DFT-PBEsol run on Ge1 Pt2 Si1(100) [Pmma, orthorhombic], slab thickness = 9.9 Å (remark: doubtful: it includes the strain energy of another functional's geometry) finished: surface energy per unit area = 0.96 J/m^2
vdW-DF-cx run on C3 Ge2 Pb1 [P3m1, trigonal], point defect O_i^{×}, 24-atom supercell finished: DOS near E_F (about ±0.4 eV) = 0.110 states/eV per atom
SevenNet-0 (machine-learned potential) run on La1 O6 Sc2 Y1 [R3, rhombohedral] finished: isotropic shear modulus μ (Hill approximation) = 54.69 GPa, VRH Young's modulus = 141.7 GPa, C11 = 243.0 GPa, C12 = 110.2 GPa, C13 = 55.29 GPa, C33 = 157.1 GPa
DFT-PBEsol run on Co1 Ta2 [I4/mcm, tetragonal] finished: DOS near E_F (about ±0.4 eV) = 0.943 states/eV per atom